DFT results

TaTiSi in P4/nbm, no. 125, 2/2 SL / optB88-vdW / computed E_gap: 0.00 eV